Simulation summary

Within LC-ωPBE-D3(BJ)/SMD//B3LYP-D4, aqueous Ta-O scission with H₂O₂ as the etching species (no O-O cleavage, TaO(OH)₂-OTaO(OH)₂ cluster for Ta₂O₅) (with 3 extra explicit water molecules and 1 M etchant, route where the new group first attaches to the metal) (remark: this method missed its lab check; includes the metal's uptake of water; the metal may hold too few waters; forms with a further bridge, which can be much lower, were left out) is found to have a ΔG for forming the first intermediate, with the bond unbroken and a new non-water ligand on the metal, from the separate reactants at 25 °C of -90.0 kJ/mol, a ΔG(separated reactants → Int2) at 25 °C, with the bond still intact and a new ligand other than water on the metal of -92.2 kJ/mol and a ΔG‡ of TS3 (step with 2 H transfers) with respect to the separated reactants at 25 °C of -51.2 kJ/mol.
Within LC-ωPBE-D3(BJ)/SMD//B3LYP-D4, the aqueous cleavage of the Si-O bond of Si(OPO(OH)2)(OSiH3)2-OSiH3 (a cluster model of SiO2) by HF2⁻ (microsolvated by 3 extra waters, 1 mol/L etchant, associative route) (remark: this method missed its lab check) is found to have a free energy of intermediate 1 (adduct) at 25 °C with respect to the separated reactants of 0.8 kJ/mol.